DFT results

r2SCAN+SOC predicts that Zn substituting for Cu (6-fold site) in LuCu5 (F-43m) (1 in 20) has a DOS within ~0.4 eV of E$_F$ of 0.454 states/eV per atom. PBE+D3(BJ) gives Bi$_{\mathrm{W}}$ (site 2 of 2) in W$_3$VS$_8$ (P$\bar{6}$m2, No. 187) (16.7% Bi) a DOS within ~0.4 eV of E$_F$ of 0.243 states/eV per atom, a spin polarization around the Fermi energy of -15.63 %, a total magnetic moment per cell of 1.515 Bohr magnetons and a max. atomic spin moment m$_s$ of 0.749 Bohr magnetons. DFT-PBE gives V$_{\mathrm{Sn}}^{0}$ (site 1 of 4) in CaPbSn$_2$ (P2/m, No. 10) (24-atom cell) (remark: doubtful) a DOS within ~0.4 eV of E$_F$ of 0.504 states/eV per atom. DFT-PBEsol predicts that Al substituting for Si (site 2 of 4) in Ni3IrSi4 (Pm) (25% Al) has a DOS within ~0.4 eV of E$_F$ of 0.279 states/eV per atom.